{"compound": "Mg2AsN3", "space_group": "Cmc21", "system": "antisite As on the Mg sublattice", "method": "DD-RSH-CAM", "remark": "further charges may be stable", "transition level above valence band (+3/+1) [eV]": 1.91, "transition level below conduction band (+3/+1) [eV]": 3.05, "transition level above valence band (+1/-1) [eV]": 3.74, "transition level below conduction band (+1/-1) [eV]": 1.21}
{"compound": "ScVO4", "space_group": "Cmcm", "system": "vanadium self-interstitial", "method": "DD-RSH-CAM", "transition level above valence band (0/-1) [eV]": 3.77, "transition level below conduction band (0/-1) [eV]": 2.49}
{"compound": "ordered Mg0.5Cd0.5Te0.25Se0.75", "space_group": "C2", "system": "F replacing Te", "method": "r2SCAN+rVV10 with HSE06 band edges", "remark": "further charges may be stable", "transition level above valence band (+1/-1) [eV]": 1.77, "transition level below conduction band (+1/-1) [eV]": 0.61}
{"compound": "BaMg3(CO3)4", "space_group": "R32", "system": "Cl replacing O, 9e Wyckoff site, (x, y, z) = (0.87, 0, 0.5)", "method": "r2SCAN with HSE06 band edges", "transition level above valence band (+1/0) [eV]": 3.94, "transition level below conduction band (+1/0) [eV]": 2.87, "transition level above valence band (0/-1) [eV]": 4.28, "transition level below conduction band (0/-1) [eV]": 2.53}